Simulation summary

Crystal & Space group & Case & Theory & Result & lab value \\
\hline
Fe2CoPtNi2 & P4mm & -2.4% biaxial strain in the (110) plane, other dimensions held & optB88-vdW & density of states within about 0.2 eV of the Fermi level 1.010 states/eV per atom; spin polarisation near the Fermi level -56.67 %; largest spin moment on one atom 2.612 μB & - \\
zinc blende AlN & - & uniaxial strain ∥ [111]: +1.5%, transverse dimensions constant & SOGGA & theoretical band gap 3.02 eV & unstrained AlN (zinc blende, F-43m): band gap = 5.34 eV (indirect) \\